Computed values

cinnabar-phase HgSe (space group P3121, No. 152) by GGA-PBEsol -> cell parameter a 4.026 angstrom, length of lattice vector c 9.863 angstrom, mass per unit volume 10.06 g/cc, mean distance to the closest neighbouring atom 2.777 angstrom, minimum distance from Hg to any other atom 2.777 angstrom [measured: HgSe (tiemannite, F-43m): density 8.266 g/cm³]
CdZnO2 (space group Pmc21, No. 26) by PET-OMat-S (machine-learned potential) -> volume per atom 14.6 Å³ per atom
HgSnSeTe (space group R3m, No. 160) by SCAN (remark: doubtful) -> average electron speed at the Fermi level 8.512 10⁵ m/s
CO2 (space group P6422) by r²SCAN (remark: doubtful) -> calculated direct gap Eg,dir 7.044 eV